* Cu at the symmetric tilt GB in hcp Ru with boundary plane (11$\bar{2}$2) and tilt axis [1$\bar{1}$00], areal solute density 1.06 atoms/nm²: r2SCAN (remark: this method missed its lab check) segregation energy from its most stable site in bulk Ru (negative if bound) (most stable site) -0.25 eV